DFT results

[r2SCAN] Cl3 Pu1 in #176: K0 = 39 GPa
[r2SCAN] Al2 C1 Ir1 Ti3 in #227: CIELAB lightness L* = 75, a* (CIELAB colour) = 0.00, CIELAB b* = 2, chroma C* = 2